DFT results

MoS2 (monolayer), recoil ejection of S from the surface, kick 25° from the outward normal at a random open azimuth to the S atom, which has 3 S-Mo bonds to the surface and is outermost, 1.40 nm² cell at 0 K by r²SCAN molecular dynamics (remark: not checked against measurements) => outward kinetic energy of the emitted sulfur atom far from the surface, estimated for a recoil of 7.01 eV 0.33 eV, outward kinetic energy of the emitted sulfur atom far from the surface, estimated for a recoil of 9.649 eV 2.61 eV